Simulation summary

At the HISS level, O-vacancy defect in a-InGaZnO₄ cooled at 3 K ps⁻¹ (168-atom sample no. 8, Fermi level at the conduction band minimum, against ½O2) (remark: a learned potential made the glass; not checked against measurements; corrected for the glass's own relaxation) shows a lowest defect formation energy over all sites, charge state +2 of 3.05 eV.